Ga7As5Sb2 (space group No. 8), substitutional Si on the Sb site (Si_Sb) (site 1 of 2), substitution level 1/6 by DFT (r2SCAN) -> lattice constant a 7.053 Å, lattice constant b 4.075 Å, lattice constant c 23.57 Å, mean distance from the doped site to its 4 nearest neighbours 2.385 Å, change in volume per atom -1.680 %